DFT results

InAlAsSb (space group Pmn21), (100) surface, 15.1 Å film; r2SCAN meta-GGA; electron affinity: 3.85 eV